{"formula": "copper monochloride", "case": "(110) slab, about 9 Å thick, with F for the outermost Cl", "xc": "DFT (PBEsol)", "calculated direct gap E_g,dir [eV]": 1.204}